First-principles data

1. shannonite (dilead oxide carbonate): DFT (r2SCAN) (remark: signs depend on the cell's orientation) piezoelectric stress coefficient (e14) 0.14 C/m², piezoelectric stress coefficient (e25) 0.02 C/m², piezoelectric stress coefficient (e36) -0.13 C/m²
2. La₃AgSiS₇ in P6₃, temp. 600 K: DFT (r2SCAN) cubic forces at classical thermal displacements percent of harmonic 24, four phonon percent of heat carrying phonons scattering 13, tunnelling percent of conductivity 22
3. SiSeS in Cmmm, temp. 600 K: r2SCAN+rVV10 lattice thermal conductivity within one 100 nm grain (a) 0.45 W/(m K), lattice thermal conductivity within one 100 nm grain (b) 0.32 W/(m K), lattice thermal conductivity within one 100 nm grain (c) 8.1 W/(m K)
4. C2H5KN3O4PS in P-1, holes: r2SCAN + spin-orbit coupling (remark: The holes are so heavy that they may hop rather than move in bands, which the calculation assumes) Seebeck coefficient at 300 K (doping 1e+18 per cm³) 759 μV/K, Seebeck coefficient at 300 K (doping 1e+19 per cm³) 561 μV/K, Seebeck coefficient at 300 K (doping 1e+20 per cm³) 362 μV/K, Seebeck coefficient at 300 K (doping 1e+21 per cm³) 160 μV/K
5. BaGeN₂ in Cmce, p-type carriers: HSE06 + spin-orbit coupling Seebeck coefficient at 300 K (doping 1e+18 per cm³) 578 μV/K, Seebeck coefficient at 300 K (doping 1e+19 per cm³) 381 μV/K, Seebeck coefficient at 300 K (doping 1e+20 per cm³) 195 μV/K, Seebeck coefficient at 300 K (doping 1e+21 per cm³) 69 μV/K
6. Rb2NiO2 in I4/mmm: r2SCAN+U mean phonon frequency (Rb) 82 cm-1, mean phonon frequency (Ni) 202 cm-1, mean phonon frequency (O) 341 cm-1
7. La4NiO8 in Cmmm, electrons: r2SCAN+U + spin-orbit coupling (remark: The undoped crystal's own electrons and holes change the coefficient by 10 μV/K or more up to 10¹⁹ per cm³ at 900 K, and the second set's often at heavier doping and lower temperature too. Those values hang on the gap, and on giving electrons and holes the same relaxation time. HSE06 gives these bands a gap of 2.18 eV) Seebeck coefficient at 300 K (doping 1e+18 per cm³) -665 μV/K, Seebeck coefficient at 300 K (doping 1e+19 per cm³) -468 μV/K, Seebeck coefficient at 300 K (doping 1e+20 per cm³) -278 μV/K, Seebeck coefficient at 300 K (doping 1e+21 per cm³) -117 μV/K
8. Heusler Rh₂CuSn: DFT (r2SCAN) mean phonon frequency (Rh) 151 cm-1, mean phonon frequency (Cu) 167 cm-1, mean phonon frequency (Sn) 161 cm-1
9. BaMg₂Se₃ in Immm: r2SCAN+rVV10 rms displacement along one axis at 0 K (Ba) 0.043 Å, rms displacement along one axis at 0 K (Mg) 0.060 Å, rms displacement along one axis at 0 K (Se) 0.045 Å
10. tricopper silicide in I4/mmm: DFT (r2SCAN) superconducting temperature at other mu star (0.10) 0.00 K, superconducting temperature at other mu star (0.16) 0.00 K
11. CaUO4 in R-3m, electrons: HSE06 + spin-orbit coupling (remark: The electrons are so heavy that they may hop rather than move in bands, which the calculation assumes) Seebeck coefficient at 600 K (doping 1e+18 per cm³) -858 μV/K, Seebeck coefficient at 600 K (doping 1e+19 per cm³) -660 μV/K, Seebeck coefficient at 600 K (doping 1e+20 per cm³) -461 μV/K, Seebeck coefficient at 600 K (doping 1e+21 per cm³) -262 μV/K
12. cubic double perovskite Ba₂YBiO₆: DFT (r2SCAN) calculated least direct gap with spin-orbit coupling 2.89 eV